Computed values

Task: estimate the r2SCAN result for Y4AsP2 in C2/c.
Answer: volume per atom 25.9 Å^3/atom

Q: What does r2SCAN give for LiMn2Sn2S8 in C2?
A: The D_calc is 3.78 g cm⁻³, the cohesive energy per atom is 3.68 eV/atom and the electronic DOS g(E_F) is 0.09 per eV per atom.

Q: What does r2SCAN give for Al5Pd3La2 in Ibam?
A: The D_calc is 6.12 g cm⁻³, the energy relative to the most stable decomposition products is 21 meV/atom, the cohesive energy per atom is 4.63 eV/atom and the electronic DOS g(E_F) is 0.50 per eV per atom.

Q: What does r2SCAN+U give for Cr7LiO8 in Immm?
A: The calculated bandgap is 0.00 eV.

Task: estimate the r2SCAN result for AuEuSi in P-6m2.
Answer: heat of formation -0.76 eV/atom

Task: estimate the r2SCAN+D4 result for Bi2Se2S in Pnma.
Answer: D_calc 7.25 g cm⁻³ and energy relative to the most stable decomposition products 13 meV/atom

Q: What does r2SCAN give for AlSi2O5F in P1?
A: The volume per atom is 12.0 Å^3/atom.

Task: estimate the PBE result for NiP2 in R-3m (non-spin-polarized).
Answer: D_calc 4.40 g cm⁻³, cohesive energy per atom 4.18 eV/atom and electronic DOS g(E_F) 0.39 per eV per atom
In the lab, NiP2 (C2/c) shows a density of 4.576 g/cm³ (x-ray).